* H interstitial in amorphous InGaZnO4 (cooling rate 270 K/ps), charge -1, as a hydroxyl whose O is bonded to In at 2.14 Å, In at 2.45 Å, with the next O 2.08 Å from H: r²SCAN (remark: a learned potential made the glass; this method's wavenumbers just missed their lab check) calculated harmonic O-H stretch frequency 3643 cm⁻¹, d_O-H 0.970 Å, net charge on H by Bader partitioning 0.58 e